Calculated properties

r2SCAN+rVV10 run on I-covered Cu(100) at a coverage of 11.8 I atoms/nm², starting from the clean surface, in-plane supercell area: 1.01 nm2 (remark: a rebuilt layer, which a real surface needn't reach; from a provisional projection) finished: arithmetic mean of the I-Cu ICOHP over added I atoms bonded to 4 Cu = -1.03 eV, mean I-Cu bond order (ICOBI) for added I bonded to 4 Cu = 0.17